Computed values

r²SCAN predicts that a neutral Ti-site vacancy (VTi) (next to 10 Al and 2 Ti) in orthorhombic Ti4PtAl7 intermetallic (Pmmm, orthorhombic) (24-atom cell, chemical potentials of the pure elements) (remark: doubtful: it includes the strain energy of another functional's geometry) has a defect formation energy of 2.3 eV.
SCAN gives a (11-20) slab of rhombohedral Al2AsSb (R3m, rhombohedral) (6.3 Å thin film) an EA of 5.1 eV.
GGA-PBE gives Ca2Sn (Pnma) a calculated energy gap between occupied and unoccupied states of 0.000 eV.
SevenNet-l3i5 (machine-learned potential) gives a (110) slab of tetragonal VCoCuAl intermetallic (P4mm, tetragonal) (7.8 Å thin film) a surface energy per unit area of 1.8 J m-2.
GGA-PBE predicts that monoclinic ZnSiO3 (C2/m, monoclinic) has a density of 4.408 g/cc, a mean nearest-neighbour (NN) spacing of 1.806 Å, a unit cell dimension a of 11.04 Å, a b lattice parameter of 2.805 Å, a c of 7.627 Å and a β angle of the conventional unit cell of 115.5 degrees. Measurements on ZnSiO3 (amorphous) find a density of 3.86 g/cm³ (glass).
GGA-PBEsol predicts that monoclinic Nb4C4N (Cm, monoclinic) has a formation energy of -0.3 eV per atom.
GGA-PBEsol predicts that a free-standing 2D crystal of hafnium zirconium tantalum sulfide (HfZr2TaS8) has a unit cell dimension a of 6.124 Å, a b lattice parameter of 7.067 Å and a thickness between the outermost atoms of 2.999 Å.
GGA-PBEsol gives a (10-10) slab of hexagonal aluminum vanadium carbide (AlVC2) (P63mc, hexagonal) (14.3 Å thin film) an ionisation energy of 5.2 eV.
DFT-LDA predicts that a free-standing 2D crystal of monoclinic niobium tungsten sulfide (NbW3S8) (Cm, monoclinic) (1 ML) has an electronic density of states near the Fermi level (within about 0.2 eV) of 0.304 states/eV per atom.
RPBE+D3 gives a sheet of PbI2 (P63mc) (1 layer) an EA of 3.3 eV.
PET-OMat-S (machine-learned potential) gives monoclinic Fe2PtNi intermetallic (C2/m, monoclinic) a formation energy of -0.1 eV per atom.
GGA-PBEsol predicts that Zr2AsP3S12 (Pm) has an electron effective mass of 0.76 m₀.
r²SCAN gives N substituting for C (NC) (site 1 of 2) in hexagonal tin carbide (SnC) (P63mc, hexagonal) (sublattice concentration 1/16) a calculated widest gap in the density of states around EF of 0.529 eV and a calculated energy gap between occupied and unoccupied states of 0.000 eV.
GGA-PBEsol gives the (110) surface of MgCdTe2 (I-42d) (6.9 Å film) a surface energy per unit area of 0.3 J m-2.
GGA-PBEsol gives orthorhombic Sn3PbSSe2Te (Pmmm, orthorhombic) a frequency of the highest optical mode at Γ in the computed cell of 155.7 cm^-1.
GGA-PBEsol predicts that a neutral Ga-site vacancy (VGa) (site 2 of 4) in trigonal indium gallium aluminum phosphide (InGa4AlP6) (P3m1, trigonal) (supercell of 36 atoms) (remark: doubtful) has a net spin magnetic moment per cell of 0.123 Bohr magnetons and a largest local spin magnetic moment μ_spin of 0.028 Bohr magnetons.